DFT results

compound & space group & system & functional & remark & result \\
\hline
HfO2 & Pca21 & In substituting for Hf, 1 in 8 & HLE16 & - & cell spin magnetic moment 1.002 Bohr magnetons; maximum spin magnetic moment on a single atom 0.169 Bohr magnetons \\
MnPd2O6 & #162 & neutral vacant palladium site, 27-atom supercell & rVV10 & - & cell spin magnetic moment 5 Bohr magnetons; maximum spin magnetic moment on a single atom 1.539 Bohr magnetons \\
Ir & - & substitutional cobalt impurity, x_Co = 3.7% & PBEsol & doubtful & cell spin magnetic moment 1.631 Bohr magnetons; maximum spin magnetic moment on a single atom 1.116 Bohr magnetons \\
Hf3Pd4Bi2Sb2 & #42 & vanadium on the hafnium site (site 2 of 2), substituted fraction x = 1/9 & PBEsol & - & cell spin magnetic moment 1 Bohr magnetons; maximum spin magnetic moment on a single atom 1.506 Bohr magnetons \\
Pb2ZrTiO6 & #25 & fluorine on the oxygen site (next to 2 Ti), x_F = 16.7% & optB88-vdW & - & cell spin magnetic moment 0.968 Bohr magnetons; maximum spin magnetic moment on a single atom 0.832 Bohr magnetons \\
LiSrP & #187 & lanthanum on the strontium site, substituted fraction x = 1/8 & r2SCAN & - & cell spin magnetic moment 1 Bohr magnetons; maximum spin magnetic moment on a single atom 0.141 Bohr magnetons \\
Y2H2ClI3 & #156 & neutral vacant yttrium site (site 1 of 2), 32-atom supercell & r2SCAN+D3(BJ)-ATM & doubtful: the moment doesn't fit the electron count, so bands are partly filled on this k-mesh & cell spin magnetic moment 2.556 Bohr magnetons; maximum spin magnetic moment on a single atom 0.245 Bohr magnetons \\
Cd8Se3Te5 & #8 & manganese on the cadmium site (site 5 of 5), substituted fraction x = 1/16 & r2SCAN & - & cell spin magnetic moment 5 Bohr magnetons; maximum spin magnetic moment on a single atom 4.438 Bohr magnetons \\
LiNbO3-type ZnTiO3 & #161 & calcium on the titanium site, substituted fraction x = 1/8 & vdW-DF2 & - & cell spin magnetic moment 1.999 Bohr magnetons; maximum spin magnetic moment on a single atom 0.159 Bohr magnetons \\
MgMnCr4Se8 & F-43m & neutral Cr vacancy, 28-atom cell & MS1 & - & cell spin magnetic moment 28 Bohr magnetons; maximum spin magnetic moment on a single atom 4.291 Bohr magnetons \\
ZrSSe & #156 & arsenic on the selenium site (site 4 of 4), x_As = 25% & rSCAN & doubtful & cell spin magnetic moment 0.093 Bohr magnetons; maximum spin magnetic moment on a single atom 0.031 Bohr magnetons \\
SrCrF4 & #140 & neutral native strontium interstitial, 24-atom supercell & TASK & - & cell spin magnetic moment 18 Bohr magnetons; maximum spin magnetic moment on a single atom 4.678 Bohr magnetons \\
beta-InSe & P63/mmc & neutral In vacancy, 32-atom cell & r2SCAN+D3(BJ) & doubtful: the moment doesn't fit the electron count, so bands are partly filled on this k-mesh & cell spin magnetic moment 0.654 Bohr magnetons; maximum spin magnetic moment on a single atom 0.048 Bohr magnetons \\
In2Al2BAs5 & R3m & neutral In vacancy (site 1 of 2), 40-atom cell & HSE06 & doubtful & cell spin magnetic moment 0.500 Bohr magnetons; maximum spin magnetic moment on a single atom 0.094 Bohr magnetons \\
SrB2S4 & #9 & nitrogen on the sulfur site (site 2 of 4), substituted fraction x = 1/24 & MVS & - & cell spin magnetic moment 1.011 Bohr magnetons; maximum spin magnetic moment on a single atom 0.503 Bohr magnetons \\
AlB2N3 & #6 & neutral vacant boron site (site 1 of 4), 48-atom supercell & r2SCAN & - & cell spin magnetic moment 3 Bohr magnetons; maximum spin magnetic moment on a single atom 0.560 Bohr magnetons \\
Ga4Al6P5Sb5 & #1 & neutral vacant antimony site (site 3 of 5), 40-atom supercell & LDA & doubtful & cell spin magnetic moment 0.085 Bohr magnetons; maximum spin magnetic moment on a single atom 0.031 Bohr magnetons \\
Lu2Ge2O7 & #12 & chlorine on the oxygen site (site 3 of 3), substituted fraction x = 1/21 & r2SCAN & - & cell spin magnetic moment 1 Bohr magnetons; maximum spin magnetic moment on a single atom 0.146 Bohr magnetons \\
LaTiP2O8 & #5 & nitrogen on the oxygen site (site 4 of 4), substituted fraction x = 1/32 & PBEsol & - & cell spin magnetic moment 3 Bohr magnetons; maximum spin magnetic moment on a single atom 0.657 Bohr magnetons \\
VTaO4 & #12 & neutral vacant tantalum site, 36-atom supercell & r2SCAN & - & cell spin magnetic moment 7 Bohr magnetons; maximum spin magnetic moment on a single atom 1.402 Bohr magnetons \\
Sr2SnO4 & #64 & niobium on the tin site, substituted fraction x = 1/4 & r2SCAN+D3(BJ)-ATM & - & cell spin magnetic moment 1 Bohr magnetons; maximum spin magnetic moment on a single atom 0.535 Bohr magnetons \\
Cd2Zn3S5 & #8 & neutral vacant cadmium site (site 1 of 2), 30-atom supercell & r2SCAN+D4 & doubtful: the moment doesn't fit the electron count, so bands are partly filled on this k-mesh & cell spin magnetic moment 1.327 Bohr magnetons; maximum spin magnetic moment on a single atom 0.213 Bohr magnetons \\
delafossite LaCuO2 & R-3m & Ge substituting for Cu, 1 in 8 & r2SCAN & - & cell spin magnetic moment 1 Bohr magnetons; maximum spin magnetic moment on a single atom 0.108 Bohr magnetons \\
In3GaAl2P6 & #6 & neutral vacant aluminum site (site 2 of 2), 24-atom supercell & r2SCAN & doubtful: the moment doesn't fit the electron count, so bands are partly filled on this k-mesh & cell spin magnetic moment 1.277 Bohr magnetons; maximum spin magnetic moment on a single atom 0.317 Bohr magnetons \\
InGa3Al4Se8 & #156 & neutral gallium-on-selenium antisite (site 5 of 8), 48-atom supercell & r2SCAN+D4 & - & cell spin magnetic moment 1 Bohr magnetons; maximum spin magnetic moment on a single atom 0.141 Bohr magnetons \\
K3PdH5 & #127 & neutral vacant hydrogen site (1-fold site), 36-atom supercell & PBEsol & - & cell spin magnetic moment 1 Bohr magnetons; maximum spin magnetic moment on a single atom 0.150 Bohr magnetons \\
ilmenite-type CuVO3 & #148 & cadmium on the vanadium site, substituted fraction x = 1/8 & AM05 & doubtful & cell spin magnetic moment 0.028 Bohr magnetons; maximum spin magnetic moment on a single atom 0.033 Bohr magnetons \\
gamma-GaSe & R3m & Cr substituting for Se (site 1 of 2), 1 in 14 & r2SCAN+rVV10 & - & cell spin magnetic moment 4 Bohr magnetons; maximum spin magnetic moment on a single atom 3.946 Bohr magnetons \\
Sc2CrH6 & Fm-3m & neutral H vacancy, 36-atom cell & PBEsol & - & cell spin magnetic moment 1 Bohr magnetons \\
Ca2MnI6 & - & silver on the manganese site in a sheet, substituted fraction x = 1/4 & r2SCAN+rVV10 & - & cell spin magnetic moment 16 Bohr magnetons; maximum spin magnetic moment on a single atom 4.655 Bohr magnetons \\
wurtzite-derived BeSiN2 & - & platinum on the beryllium site, substituted fraction x = 1/8 & r2SCAN-L & - & cell spin magnetic moment 2 Bohr magnetons; maximum spin magnetic moment on a single atom 1.055 Bohr magnetons \\
BaMnCO3F2 & #176 & neutral vacant manganese site, 48-atom supercell & r2SCAN & - & cell spin magnetic moment 23 Bohr magnetons; maximum spin magnetic moment on a single atom 4.183 Bohr magnetons \\